{"formula": "fluorinated anatase TiO2(101) at an F density of 10.3 per nm²", "case": "reaction Ti(CH3)3* + F* + CH4(g) → Ti(CH3)4* + HF(g) at a top Ti atom (originally bonded to 4 O and 2 F), 1.16 nm² cell", "xc": "HSE06-D3(BJ)//r2SCAN+rVV10", "remark": "not checked against measurements; a state may be metastable", "ΔE_uptake of the ligand [eV]": 2.40}
{"formula": "chlorinated (-111) facet of m-HfO2 carrying 9.2 Cl per square nanometre", "case": "reaction Hf(C2H5)2* + Cl* + C2H6(g) → Hf(C2H5)3* + HCl(g) at a top Hf atom (originally bonded to 4 O and 3 Cl), 1.31 nm² cell", "xc": "HSE06-D3(BJ)//r2SCAN+rVV10", "remark": "not checked against measurements; includes the strain of a crowded layer; may include a rearrangement of the surface", "ΔE_uptake of the ligand [eV]": 2.68}
{"formula": "uncovered monoclinic HfO2 (-111)", "case": "reaction Hf(acnac)2* + Hacnac(g) → Hf(acnac)3* + H* (on O) (acnac = 4-iminopent-2-en-2-olate) at a top Hf atom (originally bonded to 6 O), 1.31 nm² cell", "xc": "HSE06-D3(BJ)//r2SCAN+rVV10", "remark": "not checked against measurements; a state may be metastable; crowded by its periodic images; the last uptake includes an O atom's return to its site", "ΔE_uptake of the ligand [eV]": -0.55}
{"formula": "β-ZrF4(100)", "case": "reaction Zr(OCH3)2* + F* + CH3OH(g) → Zr(OCH3)3* + HF(g) at a top Zr atom (originally bonded to 6 F), 1.54 nm² cell", "xc": "rev-vdW-DF2//r2SCAN+rVV10", "remark": "not checked against measurements; a state may be metastable", "ΔE_uptake of the ligand [eV]": 0.48}
{"formula": "β-ZrF4 (-111) surface", "case": "reaction Zr(CH3)2* + F* + CH4(g) → Zr(CH3)3* + HF(g) at a top Zr atom (originally bonded to 6 F), 1.80 nm² cell", "xc": "HSE06-D3(BJ)//r2SCAN+rVV10", "remark": "not checked against measurements", "ΔE_uptake of the ligand [eV]": 2.64}
{"formula": "Rh(111) with one atom added on the surface", "case": "reaction Rh(HCOO)* + HCOOH(g) → Rh(HCOO)2* + 0.5 H2(g) at the added Rh atom (originally bonded to 3 Rh), 1.55 nm² cell", "xc": "RPBE//r2SCAN+rVV10", "remark": "not checked against measurements; its electronic state is in doubt; r2SCAN+rVV10's magnetism here may be an artefact", "ΔE_uptake of the ligand [eV]": -0.14}
{"formula": "(010) surface of fluorinated β-Ga2O3, 11.6 F atoms/nm²", "case": "reaction Ga(OiPr)* + F* + iPrOH(g) → Ga(OiPr)2* + HF(g) at a top Ga atom (originally bonded to 3 F and 2 O), 1.37 nm² cell", "xc": "rev-vdW-DF2//r2SCAN+rVV10", "remark": "not checked against measurements; a state may be metastable; the surface is metastable, as it has a lower form", "ΔE_uptake of the ligand [eV]": -0.04}
{"formula": "clean (110) facet of rutile-structured SnO2", "case": "reaction Sn* + H(Me2amd)(g) → Sn(Me2amd)* + H* (on O) (Me2amd = N,N'-dimethylacetamidinate) at a top Sn atom (originally bonded to 5 O), 1.29 nm² cell", "xc": "HSE06-D3(BJ)//r2SCAN+rVV10", "remark": "not checked against measurements; sensitive to the slab's thickness", "ΔE_uptake of the ligand [eV]": -3.46}
{"formula": "fluorinated wz-ZnO(10-10), 11.9 F nm⁻²", "case": "reaction Zn(THF)* + THF(g) → Zn(THF)2* at a top Zn atom (originally bonded to 4 F and 1 O), 1.34 nm² cell", "xc": "r2SCAN+rVV10", "remark": "not checked against measurements; the surface is metastable, as it has a lower form", "ΔE_uptake of the ligand [eV]": -1.24}
{"formula": "amorphous Al2O3 at zero adsorbate coverage", "case": "reaction Al(hfac)2* + Hhfac(g) → Al(hfac)3* + H* (on O) at a top Al atom (originally bonded to 3 O), 1.11 nm² cell", "xc": "ωB97M-V//r2SCAN+rVV10", "remark": "not checked against measurements; a state may be metastable; crowded by its periodic images; one patch of a glass that a learned potential made", "ΔE_uptake of the ligand [eV]": -1.52}
{"formula": "amorphous AlF3 model", "case": "reaction Al(C2H5)2* + F* + C2H6(g) → Al(C2H5)3* + HF(g) at a top Al atom (originally bonded to 5 F), 1.39 nm² cell", "xc": "ωB97M-V//r2SCAN+rVV10", "remark": "not checked against measurements; a state may be metastable; one site of one small amorphous model", "ΔE_uptake of the ligand [eV]": 3.11}
{"formula": "α-cristobalite SiO2(101) with 4.9 F per nm²", "case": "reaction Si* + F* + H(Me2amd)(g) → Si(Me2amd)* + HF(g) (Me2amd = N,N'-dimethylacetamidinate) at a top Si atom (originally bonded to 3 O and 1 F), 1.63 nm² cell", "xc": "RPBE//r2SCAN+rVV10", "remark": "not checked against measurements", "ΔE_uptake of the ligand [eV]": 1.35}
{"formula": "FeCl2(10-14)", "case": "reaction Fe(acac)* + Cl* + Hacac(g) → Fe(acac)2* + HCl(g) at a top Fe atom (originally bonded to 5 Cl), 1.50 nm² cell", "xc": "r2SCAN+rVV10", "remark": "not checked against measurements", "ΔE_uptake of the ligand [eV]": 0.06}
{"formula": "Mo(110) with one atom added on the surface", "case": "reaction Mo(HCOO)2* + HCOOH(g) → Mo(HCOO)3* + 0.5 H2(g) at the added Mo atom (originally bonded to 4 Mo), 1.75 nm² cell", "xc": "rev-vdW-DF2//r2SCAN+rVV10", "remark": "not checked against measurements; a state may be metastable", "ΔE_uptake of the ligand [eV]": -1.60}
{"formula": "bare bixbyite In2O3(111)", "case": "reaction InCl3* + en(g) → InCl3(en)* (en = ethylenediamine) at a top In atom (originally bonded to 5 O), 1.78 nm² cell", "xc": "RPBE//r2SCAN+rVV10", "remark": "not checked against measurements; a state may be metastable; the last uptake includes an O atom's return to its site", "ΔE_uptake of the ligand [eV]": -1.81}
{"formula": "five-coordinate site of GaF3(01-12)", "case": "reaction GaCl* + F* + SiCl4(g) → GaCl2* + SiFCl3(g) at a top Ga atom (originally bonded to 5 F), 2.01 nm² cell", "xc": "rev-vdW-DF2//r2SCAN+rVV10", "remark": "not checked against measurements; a state may be metastable", "ΔE_uptake of the ligand [eV]": -0.27}